Relaxed structures from a DFT study of interstitial H at the 90° Shockley partial in Ge (Fd-3m)

They can include metastable forms and reference structures, such as a clean host or a free molecule. Learned potentials proposed many of the starting structures, and made any amorphous part.

The defect in the dipole's cell (Ge576H, charge -1), relaxed in r2SCAN:
577
Lattice="19.6666 -19.7399 -0.006 21.9507 19.7399 -0.0039 0 0 16.0607" pbc="T T T"
Ge 17.19 -13.561 0.033
Ge 24.109 -13.555 0.036
Ge 19.5 -12.736 0.028
Ge 26.375 -12.682 0.03
Ge 12.457 -10.29 0.022
Ge 7.801 -6.952 0.046
Ge 10.131 -6.045 0.042
Ge 33.215 -2.942 0.029
Ge 32.693 -0.541 0.036
Ge 32.105 3.499 0.022
Ge 32.084 6.024 0.018
Ge 34.412 6.945 0.028
Ge 27.414 9.452 -0.005
Ge 29.755 10.282 0.023
Ge 15.835 12.709 0.019
Ge 22.713 12.745 0.026
Ge 18.106 13.57 0.023
Ge 25.025 13.566 0.037
Ge 21.941 -16.855 0.085
Ge 17.292 -16.023 0.068
Ge 10.12 -3.521 0.066
Ge 5.279 -2.87 0.103
Ge 36.938 2.871 0.069
Ge 9.04 3.032 0.114
Ge 4.543 3.731 0.092
Ge 18.012 16.021 0.063
Ge 24.924 16.028 0.077
Ge 20.282 16.865 0.074
Ge 39.656 -0.411 0.151
Ge 2.592 0.424 0.18
Ge 37.308 0.41 0.179
Ge 4.945 -0.409 0.255
Ge 9.488 0.653 0.542
Ge 11.861 0.67 1.493
Ge 29.942 -0.636 1.827
Ge 16.439 -0.415 1.771
Ge 18.797 0.413 1.841
Ge 25.688 0.424 1.831
Ge 29.777 -10.217 1.943
Ge 32.087 -7.082 1.941
Ge 27.509 -6.194 1.938
Ge 27.565 -3.763 1.913
Ge 20.765 -3.703 1.915
Ge 13.727 -3.631 1.898
Ge 29.869 -3.06 1.92
Ge 16.128 -2.865 1.898
Ge 23.095 -2.861 1.913
Ge 23.346 -0.405 1.865
Ge 19.094 2.866 1.898
Ge 26.055 2.869 1.919
Ge 12.306 3.052 1.865
Ge 28.46 3.639 1.922
Ge 21.428 3.707 1.913
Ge 14.619 3.758 1.882
Ge 14.678 6.198 1.923
Ge 21.542 6.17 1.949
Ge 16.979 7.001 1.945
Ge 10.121 7.108 1.941
Ge 12.434 10.244 1.947
Ge 13.667 -13.603 2.044
Ge 20.664 -13.564 2.042
Ge 15.991 -12.754 2.034
Ge 22.956 -12.734 2.037
Ge 15.969 -10.279 2.002
Ge 22.914 -10.28 1.996
Ge 18.297 -9.458 1.992
Ge 11.288 -9.431 2.031
Ge 25.202 -9.438 1.988
Ge 18.33 -6.993 1.954
Ge 25.214 -6.997 1.956
Ge 11.303 -6.919 2.037
Ge 20.658 -6.165 1.95
Ge 34.35 -6.215 2.017
Ge 13.661 -6.118 1.955
Ge 34.289 -3.779 2.045
Ge 28.541 6.12 1.968
Ge 7.852 6.261 2.049
Ge 30.908 6.899 2.02
Ge 23.873 6.996 1.96
Ge 16.999 9.447 1.98
Ge 30.922 9.414 2.028
Ge 23.908 9.461 1.994
Ge 19.292 10.287 1.991
Ge 26.238 10.278 2.006
Ge 19.253 12.743 2.027
Ge 26.214 12.751 2.039
Ge 21.548 13.571 2.038
Ge 18.484 -16.851 2.084
Ge 20.773 -16.02 2.084
Ge 6.59 -6.149 2.058
Ge 6.511 -3.673 2.096
Ge 36.524 -2.883 2.068
Ge 8.829 -2.769 2.112
Ge 33.371 2.737 2.06
Ge 5.691 2.897 2.111
Ge 35.686 3.66 2.064
Ge 7.911 3.829 2.109
Ge 21.442 16.027 2.077
Ge 23.734 16.856 2.092
Ge 1.482 -0.419 2.181
Ge 36.114 -0.439 2.164
H 31.376 -0.259 2.241
Ge 33.694 0.264 2.186
Ge 40.753 0.426 2.159
Ge 6.056 0.444 2.286
Ge 8.434 -0.325 2.478
Ge 12.928 -0.311 3.576
Ge 28.956 0.347 3.811
Ge 15.323 0.426 3.755
Ge 28.626 -7.024 3.945
Ge 30.944 -6.326 3.942
Ge 30.943 -3.928 3.932
Ge 17.274 -3.702 3.914
Ge 24.191 -3.702 3.93
Ge 19.632 -2.877 3.919
Ge 26.5 -2.883 3.918
Ge 12.559 -2.762 3.897
Ge 19.901 -0.42 3.864
Ge 26.655 -0.424 3.889
Ge 22.244 0.428 3.882
Ge 29.581 2.762 3.938
Ge 15.667 2.873 3.882
Ge 22.553 2.881 3.923
Ge 17.986 3.697 3.909
Ge 24.912 3.709 3.931
Ge 11.258 3.937 3.898
Ge 18.091 6.157 3.947
Ge 11.263 6.34 3.936
Ge 13.579 7.041 3.936
Ge 17.182 -13.566 4.046
Ge 19.494 -12.742 4.043
Ge 26.373 -12.687 4.045
Ge 12.45 -10.298 4.037
Ge 19.459 -10.281 4.006
Ge 26.339 -10.254 4
Ge 14.789 -9.458 4.005
Ge 21.768 -9.452 3.999
Ge 28.628 -9.441 3.955
Ge 14.82 -6.972 3.967
Ge 21.793 -6.994 3.965
Ge 17.173 -6.17 3.957
Ge 24.099 -6.157 3.96
Ge 32.068 3.478 4.045
Ge 32.064 6.013 4.041
Ge 25.026 6.174 3.966
Ge 34.398 6.932 4.044
Ge 20.402 6.995 3.96
Ge 27.381 6.974 3.978
Ge 13.58 9.46 3.955
Ge 20.434 9.456 3.994
Ge 27.413 9.456 4.012
Ge 15.868 10.278 3.988
Ge 22.747 10.282 4.006
Ge 29.756 10.281 4.035
Ge 15.83 12.716 4.022
Ge 22.714 12.744 4.04
Ge 18.101 13.574 4.037
Ge 21.941 -16.857 4.099
Ge 17.282 -16.028 4.08
Ge 24.107 -13.558 4.051
Ge 7.802 -6.953 4.059
Ge 10.132 -6.045 4.056
Ge 10.122 -3.521 4.08
Ge 33.158 -2.995 4.075
Ge 5.281 -2.871 4.117
Ge 36.924 2.869 4.081
Ge 9.041 3.032 4.128
Ge 4.543 3.729 4.107
Ge 25.026 13.565 4.052
Ge 18.003 16.027 4.076
Ge 24.925 16.027 4.091
Ge 20.274 16.866 4.088
Ge 39.604 -0.414 4.152
Ge 2.597 0.422 4.192
Ge 37.228 0.404 4.172
Ge 4.949 -0.41 4.269
Ge 32.688 -0.604 4.398
Ge 9.492 0.653 4.556
Ge 30.322 -0.637 5.543
Ge 11.863 0.671 5.507
Ge 16.436 -0.414 5.792
Ge 27.526 -6.182 5.95
Ge 20.76 -3.705 5.936
Ge 27.583 -3.744 5.924
Ge 13.726 -3.631 5.914
Ge 29.893 -3.024 5.907
Ge 16.127 -2.865 5.915
Ge 23.088 -2.863 5.937
Ge 23.315 -0.405 5.912
Ge 18.793 0.414 5.867
Ge 25.639 0.436 5.909
Ge 19.093 2.866 5.916
Ge 26.047 2.877 5.943
Ge 12.307 3.053 5.881
Ge 21.426 3.709 5.935
Ge 14.619 3.759 5.898
Ge 14.678 6.199 5.94
Ge 15.993 -12.751 6.048
Ge 15.968 -10.278 6.017
Ge 22.917 -10.276 6.011
Ge 29.777 -10.22 5.96
Ge 18.297 -9.458 6.008
Ge 11.287 -9.43 6.046
Ge 25.207 -9.432 6.003
Ge 32.087 -7.088 5.957
Ge 18.328 -6.993 5.971
Ge 25.226 -6.988 5.969
Ge 20.655 -6.166 5.969
Ge 34.356 -6.232 6.033
Ge 13.66 -6.118 5.971
Ge 28.454 3.652 5.953
Ge 28.533 6.13 5.99
Ge 21.541 6.171 5.966
Ge 30.902 6.907 6.041
Ge 16.979 7.003 5.958
Ge 23.872 6.997 5.979
Ge 10.123 7.106 5.956
Ge 16.999 9.449 5.99
Ge 30.92 9.419 6.044
Ge 23.908 9.462 6.01
Ge 12.435 10.239 5.964
Ge 19.292 10.288 6.004
Ge 26.239 10.278 6.024
Ge 19.253 12.744 6.038
Ge 18.481 -16.851 6.093
Ge 20.773 -16.02 6.096
Ge 13.667 -13.595 6.06
Ge 20.665 -13.563 6.056
Ge 22.957 -12.732 6.052
Ge 11.303 -6.918 6.052
Ge 6.591 -6.15 6.072
Ge 34.29 -3.798 6.074
Ge 6.513 -3.674 6.11
Ge 36.521 -2.884 6.089
Ge 8.83 -2.77 6.126
Ge 33.373 2.767 6.092
Ge 5.693 2.896 6.124
Ge 35.696 3.67 6.079
Ge 7.913 3.829 6.124
Ge 7.853 6.26 6.064
Ge 26.216 12.751 6.055
Ge 21.547 13.571 6.051
Ge 21.443 16.028 6.088
Ge 23.735 16.856 6.103
Ge 1.474 -0.419 6.183
Ge 36.147 -0.433 6.226
Ge 40.738 0.425 6.15
Ge 6.064 0.445 6.297
Ge 33.75 0.317 6.38
Ge 8.439 -0.325 6.491
Ge 12.923 -0.31 7.593
Ge 29.289 0.31 7.661
Ge 26.876 -0.411 7.822
Ge 15.318 0.427 7.772
Ge 30.949 -3.912 7.93
Ge 17.275 -3.7 7.932
Ge 24.218 -3.686 7.942
Ge 19.632 -2.875 7.94
Ge 26.536 -2.857 7.925
Ge 12.556 -2.762 7.912
Ge 19.896 -0.419 7.893
Ge 22.237 0.431 7.923
Ge 29.645 2.767 7.933
Ge 15.665 2.874 7.899
Ge 22.553 2.884 7.945
Ge 17.983 3.699 7.925
Ge 11.258 3.937 7.914
Ge 19.465 -10.274 8.02
Ge 26.342 -10.25 8.015
Ge 14.793 -9.452 8.021
Ge 21.775 -9.445 8.014
Ge 28.631 -9.437 7.971
Ge 14.822 -6.967 7.984
Ge 21.805 -6.985 7.979
Ge 28.632 -7.018 7.96
Ge 30.947 -6.314 7.954
Ge 17.174 -6.167 7.974
Ge 24.115 -6.144 7.973
Ge 24.915 3.712 7.957
Ge 18.09 6.158 7.961
Ge 25.024 6.177 7.987
Ge 11.262 6.339 7.953
Ge 13.577 7.042 7.953
Ge 20.401 6.996 7.975
Ge 27.38 6.974 8.003
Ge 13.579 9.461 7.974
Ge 20.434 9.456 8.007
Ge 27.413 9.457 8.031
Ge 15.87 10.272 8.002
Ge 22.747 10.283 8.021
Ge 15.837 12.706 8.039
Ge 21.944 -16.855 8.109
Ge 17.294 -16.02 8.094
Ge 17.189 -13.559 8.061
Ge 24.11 -13.556 8.065
Ge 19.5 -12.736 8.057
Ge 26.375 -12.684 8.06
Ge 12.455 -10.287 8.053
Ge 7.801 -6.951 8.076
Ge 10.131 -6.045 8.072
Ge 10.12 -3.521 8.096
Ge 33.176 -3.016 8.107
Ge 5.283 -2.871 8.129
Ge 36.938 2.877 8.097
Ge 9.04 3.032 8.144
Ge 32.091 3.523 8.07
Ge 4.545 3.731 8.12
Ge 32.077 6.043 8.06
Ge 34.41 6.949 8.061
Ge 29.755 10.284 8.053
Ge 22.715 12.744 8.053
Ge 18.107 13.57 8.051
Ge 25.027 13.565 8.066
Ge 18.01 16.023 8.091
Ge 24.928 16.026 8.102
Ge 20.281 16.865 8.101
Ge 39.643 -0.412 8.167
Ge 2.605 0.425 8.19
Ge 37.288 0.417 8.201
Ge 4.954 -0.409 8.274
Ge 32.73 -0.635 8.498
Ge 9.487 0.653 8.573
Ge 11.858 0.67 9.525
Ge 30.39 -0.632 9.608
Ge 16.43 -0.413 9.809
Ge 20.778 -3.697 9.948
Ge 27.603 -3.726 9.939
Ge 13.725 -3.63 9.93
Ge 29.921 -3.018 9.922
Ge 16.125 -2.864 9.931
Ge 23.112 -2.854 9.948
Ge 23.413 -0.403 9.899
Ge 18.784 0.417 9.886
Ge 25.789 0.417 9.872
Ge 19.091 2.869 9.933
Ge 12.305 3.051 9.897
Ge 14.617 3.759 9.915
Ge 15.975 -10.27 10.032
Ge 22.924 -10.269 10.026
Ge 29.778 -10.215 9.976
Ge 18.304 -9.452 10.023
Ge 25.214 -9.424 10.018
Ge 32.087 -7.074 9.975
Ge 18.336 -6.986 9.986
Ge 25.236 -6.978 9.985
Ge 20.667 -6.159 9.982
Ge 27.536 -6.168 9.965
Ge 34.366 -6.244 10.049
Ge 13.66 -6.116 9.986
Ge 26.081 2.869 9.95
Ge 28.489 3.625 9.96
Ge 21.424 3.712 9.952
Ge 28.549 6.113 10
Ge 14.677 6.2 9.957
Ge 21.539 6.174 9.982
Ge 16.978 7 9.973
Ge 23.87 7 9.996
Ge 10.122 7.109 9.973
Ge 17.001 9.444 10.005
Ge 23.907 9.464 10.027
Ge 12.433 10.25 9.98
Ge 19.293 10.285 10.018
Ge 26.237 10.281 10.041
Ge 18.495 -16.845 10.106
Ge 20.782 -16.014 10.109
Ge 13.679 -13.584 10.076
Ge 20.672 -13.557 10.07
Ge 16.003 -12.742 10.064
Ge 22.963 -12.725 10.066
Ge 11.289 -9.425 10.063
Ge 11.303 -6.915 10.068
Ge 6.589 -6.148 10.088
Ge 34.314 -3.816 10.098
Ge 6.511 -3.672 10.126
Ge 36.539 -2.886 10.103
Ge 8.828 -2.769 10.142
Ge 33.396 2.778 10.104
Ge 5.69 2.897 10.14
Ge 35.713 3.682 10.095
Ge 7.911 3.83 10.139
Ge 7.852 6.262 10.08
Ge 30.909 6.915 10.061
Ge 30.921 9.425 10.062
Ge 19.258 12.739 10.051
Ge 26.214 12.753 10.072
Ge 21.552 13.569 10.064
Ge 21.451 16.024 10.099
Ge 23.741 16.856 10.115
Ge 1.506 -0.417 10.188
Ge 36.21 -0.428 10.236
Ge 40.792 0.435 10.15
Ge 6.053 0.444 10.313
Ge 33.838 0.337 10.405
Ge 8.431 -0.325 10.507
Ge 12.919 -0.311 11.609
Ge 29.381 0.282 11.784
Ge 15.312 0.427 11.788
Ge 17.28 -3.697 11.943
Ge 19.64 -2.872 11.949
Ge 12.555 -2.762 11.928
Ge 26.555 -2.846 11.945
Ge 19.924 -0.417 11.889
Ge 26.935 -0.405 11.861
Ge 22.281 0.426 11.904
Ge 15.664 2.873 11.914
Ge 17.981 3.701 11.941
Ge 11.256 3.937 11.929
Ge 19.471 -10.268 12.035
Ge 26.346 -10.244 12.031
Ge 14.797 -9.447 12.036
Ge 21.781 -9.439 12.029
Ge 28.635 -9.425 11.987
Ge 14.825 -6.964 11.998
Ge 21.813 -6.979 11.994
Ge 28.64 -7.003 11.978
Ge 30.954 -6.288 11.975
Ge 17.178 -6.163 11.987
Ge 24.123 -6.137 11.989
Ge 30.972 -3.882 11.96
Ge 24.235 -3.679 11.957
Ge 29.669 2.755 11.958
Ge 22.566 2.881 11.951
Ge 24.929 3.703 11.961
Ge 18.088 6.161 11.979
Ge 25.03 6.17 11.996
Ge 11.262 6.34 11.968
Ge 13.576 7.046 11.969
Ge 20.4 6.998 11.992
Ge 27.387 6.965 12.01
Ge 13.578 9.467 11.99
Ge 20.433 9.458 12.025
Ge 27.415 9.451 12.042
Ge 15.874 10.265 12.018
Ge 22.745 10.285 12.038
Ge 21.942 -16.853 12.128
Ge 17.308 -16.011 12.107
Ge 17.2 -13.551 12.076
Ge 24.111 -13.553 12.081
Ge 19.508 -12.73 12.072
Ge 26.376 -12.68 12.076
Ge 12.459 -10.283 12.068
Ge 7.8 -6.95 12.091
Ge 10.13 -6.044 12.088
Ge 10.118 -3.521 12.112
Ge 33.213 -3.002 12.117
Ge 5.28 -2.87 12.147
Ge 36.959 2.885 12.108
Ge 32.109 3.525 12.084
Ge 4.544 3.732 12.137
Ge 32.087 6.044 12.075
Ge 34.418 6.954 12.077
Ge 29.754 10.286 12.069
Ge 15.843 12.695 12.055
Ge 22.713 12.746 12.071
Ge 18.113 13.563 12.064
Ge 25.025 13.568 12.083
Ge 18.024 16.012 12.103
Ge 24.925 16.029 12.121
Ge 20.292 16.861 12.111
Ge 39.708 -0.41 12.157
Ge 2.596 0.424 12.218
Ge 37.391 0.435 12.173
Ge 9.038 3.032 12.159
Ge 4.947 -0.408 12.297
Ge 32.831 -0.606 12.484
Ge 9.483 0.653 12.589
Ge 11.855 0.67 13.541
Ge 30.519 -0.622 13.78
Ge 16.439 -0.414 13.816
Ge 13.727 -3.63 13.944
Ge 16.128 -2.864 13.943
Ge 23.401 -0.405 13.907
Ge 18.797 0.415 13.885
Ge 25.764 0.414 13.875
Ge 19.095 2.867 13.943
Ge 12.304 3.051 13.912
Ge 14.616 3.759 13.929
Ge 15.98 -10.265 14.047
Ge 22.925 -10.268 14.042
Ge 29.778 -10.214 13.99
Ge 18.307 -9.448 14.038
Ge 25.215 -9.42 14.034
Ge 32.084 -7.065 13.996
Ge 18.338 -6.984 14
Ge 25.24 -6.973 14.001
Ge 20.666 -6.158 13.995
Ge 27.541 -6.155 13.984
Ge 13.661 -6.116 14.001
Ge 20.777 -3.697 13.959
Ge 27.616 -3.711 13.963
Ge 29.938 -2.997 13.962
Ge 23.111 -2.857 13.958
Ge 26.081 2.865 13.962
Ge 28.49 3.625 13.97
Ge 21.428 3.709 13.959
Ge 28.549 6.112 14.012
Ge 14.677 6.199 13.97
Ge 21.542 6.171 13.994
Ge 16.977 7.003 13.992
Ge 23.873 6.995 14.006
Ge 10.122 7.11 13.987
Ge 16.999 9.448 14.027
Ge 23.908 9.461 14.04
Ge 12.432 10.257 13.996
Ge 19.292 10.287 14.037
Ge 18.488 -16.847 14.128
Ge 20.777 -16.016 14.128
Ge 13.692 -13.574 14.09
Ge 20.67 -13.558 14.087
Ge 16.012 -12.735 14.079
Ge 22.962 -12.725 14.083
Ge 11.29 -9.427 14.078
Ge 11.303 -6.916 14.083
Ge 34.369 -6.251 14.06
Ge 6.589 -6.149 14.105
Ge 34.316 -3.831 14.11
Ge 6.509 -3.672 14.143
Ge 36.545 -2.901 14.105
Ge 33.435 2.773 14.097
Ge 35.73 3.698 14.107
Ge 7.852 6.262 14.095
Ge 30.91 6.912 14.073
Ge 30.922 9.423 14.075
Ge 26.238 10.277 14.053
Ge 19.255 12.741 14.072
Ge 26.214 12.751 14.086
Ge 21.549 13.572 14.083
Ge 21.447 16.029 14.121
Ge 23.737 16.858 14.136
Ge 8.826 -2.769 14.158
Ge 1.488 -0.416 14.221
Ge 36.344 -0.435 14.18
Ge 40.762 0.428 14.193
Ge 5.69 2.898 14.156
Ge 7.911 3.83 14.155
Ge 6.052 0.445 14.332
Ge 34.056 0.37 14.31
Ge 8.43 -0.325 14.524
Ge 12.925 -0.311 15.622
Ge 29.268 0.32 15.759
Ge 15.321 0.426 15.799
Ge 12.557 -2.762 15.943
Ge 19.912 -0.419 15.899
Ge 26.856 -0.398 15.89
Ge 22.259 0.426 15.909
Ge 15.666 2.873 15.927
Ge 11.257 3.938 15.944
Ge 26.344 -10.246 16.045
Ge 21.775 -9.445 16.044
Ge 28.633 -9.427 16.001
Ge 14.824 -6.967 16.013
Ge 21.804 -6.984 16.008
Ge 28.636 -7.006 15.993
Ge 30.947 -6.281 16.001
Ge 17.176 -6.166 16.002
Ge 24.113 -6.144 16.003
Ge 30.988 -3.872 15.984
Ge 17.278 -3.699 15.957
Ge 24.219 -3.685 15.972
Ge 19.637 -2.875 15.961
Ge 26.533 -2.849 15.962
Ge 29.65 2.772 15.984
Ge 22.559 2.88 15.963
Ge 17.985 3.698 15.954
Ge 24.921 3.703 15.969
Ge 18.091 6.158 15.993
Ge 25.028 6.17 16.009
Ge 11.262 6.34 15.982
Ge 13.577 7.043 15.981
Ge 20.402 6.995 16.005
Ge 27.384 6.967 16.021
Ge 13.579 9.463 16.001
Ge 20.434 9.456 16.04
Ge 15.87 10.274 16.039
Ge 19.465 -10.274 16.051
Ge 14.795 -9.452 16.05
Ge 22.746 10.283 16.051
